1. Bi<sub>2</sub>(SeO<sub>3</sub>)<sub>3</sub> (bismuth selenite) [P2<sub>1</sub>/c, no. 14], substitutional chlorine on the oxygen site (ClO), reduced coordinates (0.06, 0.05, 0.43), position 4e: r2SCAN with HSE06 band edges N<sub>unpaired</sub> (q = +1) 0.00, N<sub>unpaired</sub> (q = 0) 1, N<sub>unpaired</sub> (q = -1) 0.00
2. CdZnSe (Cd fraction 0.886) [F-43m, no. 216], randomly substituted solid solution: r2SCAN+rVV10 ΔH<sub>mix</sub> 4.0 meV per atom, regular solution parameter Ω 0.079 eV per shared site, theoretical density 5.59 g/cm³, relative excess volume V^E/V<sub>Vegard</sub> -0.1 %